| formula | case | method | D(E) averaged from about 0.4 eV below to about 0.4 eV above EF [states/eV per atom] |
|---|---|---|---|
| C54-TiSi2 | Ir_Si, 1 in every 24 substituted | DFT-HSE06 | 0.305 |